Simulation summary

rSCAN run on ZnIrCrTi (F-43m, #216), -2% [001] uniaxial strain finished: density of electronic states g(E) within roughly 0.2 eV on either side of the Fermi level = 0.098 states/eV per atom, spin polarization P close to the Fermi level = 45.37 %, largest on-site spin moment = 2.943 μ_B
TM run on MgB2GeO6 (R-3, #148) finished: calculated smallest valence-to-conduction band gap at the same k-point = 4.786 eV
HSE06 run on Nb2TiCaO8 (I-4m2, #119), at the lattice parameters of CaZrNb2O8 finished: mean distance to the closest neighbouring atom = 1.910 angstrom, mean distance d_avg of the 8 nearest atoms from the Ti site = 2.221 angstrom
TPSS run on Ge4H11NO2Te (Pmn21, #31) (remark: doubtful: it includes the strain energy of another functional's geometry) finished: enthalpy of formation = 0.04 eV per atom
LDA run on HfAuMn (I4mm), on the lattice of HfPdMn finished: density of electronic states g(E) within roughly 0.4 eV on either side of the Fermi level = 0.962 states/eV per atom, largest on-site spin moment = 2.694 μ_B
r2SCAN run on Cd2SnGeAs4 (Aem2) finished: enthalpy of formation = -0.14 eV per atom
r2SCAN run on D022 Pd3Ta (I4/mmm, #139) finished: density of electronic states g(E) within roughly 0.2 eV on either side of the Fermi level = 0.341 states/eV per atom, mean carrier speed at the Fermi energy = 5.552 10⁵ m/s
SCAN+rVV10 run on YSeF (C2/m) finished: hole effective mass (harmonic mean over directions) = 0.833 m_e